First-principles data

Task: estimate the r2SCAN result for Zr4ZnC2 in Cmcm, #63.
Answer: N_4d(EF) of Zr in states/(eV·Zr atom) 0.66, N_3d(EF) of Zn in states/(eV·Zn atom) 0.026 and N_2p(EF) of C in states/(eV·C atom) 0.10

Q: What does r2SCAN give for Ti4SnPN2 in P-6m2, #187?
A: The volume-normalised absorption cross-section of a small spherical particle in water over 400–700 nm is 15 μm²/μm³ and the volume-normalised absorption cross-section of a small spherical particle in water over 700–1350 nm is 5.0 μm²/μm³.

Q: What does r2SCAN give for Ca5Rh2Zn5 in C2/m, #12?
A: The heat of formation is -0.34 eV atom⁻¹.

Task: estimate the r2SCAN result for CoPd4Au in Pmmm.
Answer: density of states at the Fermi level with spin-orbit coupling 0.70 per eV per atom

Q: What does r2SCAN+U give for Rb2NpO2Cl4 in C2/m, #12?
A: The magnetisation μ0M is 0.048 T.

Task: estimate the r2SCAN+rVV10 result for Rb2PaI2Br4 in I4/mmm, #139.
Answer: volume per atom 39.2 Å³ per atom

Q: What does r2SCAN give for CuNiIO6 in P42nm?
A: The heat of formation is -0.59 eV atom⁻¹.

Q: What does r2SCAN+rVV10 give for C22H30N12O8Zn in P-1?
A: The mean Bader charge on zinc atoms is 1.39 e, the mean Bader charge on carbon atoms is 0.59 e, the mean Bader charge on oxygen atoms is -1.25 e, the mean Bader charge on nitrogen atoms is -0.93 e and the mean Bader charge on hydrogen atoms is 0.23 e.

Q: What does r2SCAN give for CsSc(SeO3)2 in Pnma, #62?
A: The heat of formation is -1.89 eV atom⁻¹.

Task: estimate the r2SCAN+rVV10 result for Cs3GeCl6 in P2_1/c, #14.
Answer: occupation n_5p per Cs atom 6.0, band center ε_5p − E_VBM of occupied Cs states -7.97 eV, occupation n_4s per Ge atom 1.6, band center ε_4s − E_VBM of occupied Ge states -7.41 eV, occupation n_4p per Ge atom 1.7 and occupation n_3p per Cl atom 5.6

Task: estimate the HSE06 result for Na2Co3Cl8 in R-3m, #166.
Answer: largest unsigned sphere-projected magnetic moment among cobalt sites 2.70 Bohr magnetons and largest unsigned sphere-projected magnetic moment among chlorine sites 0.10 Bohr magnetons

Task: estimate the r2SCAN result for Ti2Ir3Zn2 in C2/m, #12.
Answer: Zn–Zn nearest-neighbor distance 2.51 Å, Ti–Ir nearest-neighbor distance 2.56 Å and Ir–Zn nearest-neighbor distance 2.57 Å

Task: estimate the r2SCAN result for Ra3Si2B6O16 in P-1, #2.
Answer: EFG Vzz (Si) -1.31 ×10²¹ V/m² and electric field gradient asymmetry η at the silicon nucleus 0.79

Q: What does r2SCAN give for La2Cu4Zn5 in Fmmm?
A: The Drude plasma energy ħΩ_p is 3.92 eV, the square root of the mean-square Fermi velocity is 4.88 ×10⁵ m/s, the resistivity–mean free path product (ρλ) is 16.5 ×10⁻¹⁶ Ω m², the minimum plasma frequency is 3.45 eV, the largest principal value of ωp is 4.18 eV and the ρ × λ (best axis) is 14.9 ×10⁻¹⁶ Ω m².

Q: What does r2SCAN+U give for Ba2FeHfO6 in Fm-3m, #225 (remark: metallic, and in good metals electrons carry most of the heat)?
A: The Pugh ratio (K/G) is 2.06, the longitudinal wave speed cL is 5.80 km/s, the transverse sound velocity is 3.15 km/s, the average sound speed v_avg is 3.51 km/s, the Debye temperature θD is 440 K and the κL,min is 1.2 W/m·K.

Q: What does r2SCAN+rVV10 give for La4SiBiTe2 in P2/m, #10?
A: The occupation n_5d per La atom is 2.0, the occupation n_4f per La atom is 0.2, the occupied La 4f band center relative to the Fermi level is -1.87 eV, the occupation n_3p per Si atom is 3.1, the occupied Si 3p band center relative to the Fermi level is -1.33 eV and the occupation n_6s per Bi atom is 1.5.

Task: estimate the r2SCAN result for LaNiPdGa2 in P4/nmm, #129.
Answer: ⟨V_Bader⟩(La) 21.4 Å^3, ⟨V_Bader⟩(Ni) 16.9 Å^3, ⟨V_Bader⟩(Pd) 20.3 Å^3 and ⟨V_Bader⟩(Ga) 16.5 Å^3

Q: What does r2SCAN give for LaAg3Ga3 in P21/m?
A: The EFG Vzz (La) is 3.62 ×10²¹ V/m², the electric field gradient asymmetry η at the lanthanum nucleus is 0.71, the magnitude of CQ(La) is 18.0 MHz and the highest nuclear quadrupole resonance frequency of lanthanum is 3.66 MHz.

Q: What does r2SCAN+rVV10 give for Cs2NaAsCl6 in Fm-3m?
A: The As–Cl nearest-neighbor distance is 2.49 Å, the Na–Cl nearest-neighbor distance is 2.72 Å and the Cs–Cl nearest-neighbor distance is 3.69 Å.

Q: What does r2SCAN+U give for MgTi8O16 in P1?
A: The heat of formation is -3.21 eV atom⁻¹.

Q: What does r2SCAN give for Zr7P4 in C2/m, #12 (remark: metallic, and in good metals electrons carry most of the heat)?
A: The κe at 300 K (Wiedemann–Franz, PBEsol) is 6.7 W/m·K, the Pugh ratio (K/G) is 2.07, the longitudinal wave speed cL is 6.20 km/s, the transverse sound velocity is 3.36 km/s, the average sound speed v_avg is 3.75 km/s, the Debye temperature θD is 421 K and the κL,min is 1.0 W/m·K.

Q: What does r2SCAN+U shifted to the HSE06 gap give for Mn3SiS2F6 in C2, #5?
A: The direct absorption onset at α = 1 μm⁻¹ is 4.35 eV, the calculated E_onset − Eg is 0.33 eV, the direct absorption onset at α = 10 μm⁻¹ is 4.75 eV, the α at 589 nm (direct transitions only) is 0.00 per μm and the ideal solar conversion efficiency of a 0.5 micron thick PV cell without phonon-assisted absorption is 0.0 %.

Task: estimate the r2SCAN result for CrCo2Zn2 in I4/mmm, #139.
Answer: volume-normalised absorption cross-section of a small spherical particle in water over 400–700 nm 8.5 μm²/μm³ and volume-normalised absorption cross-section of a small spherical particle in water over 700–1350 nm 4.0 μm²/μm³

Q: What does r2SCAN give for La3PdZn2 in P4/mmm, #123?
A: The ⟨V_Bader⟩(La) is 24.5 Å^3, the ⟨V_Bader⟩(Pd) is 28.3 Å^3 and the ⟨V_Bader⟩(Zn) is 26.7 Å^3.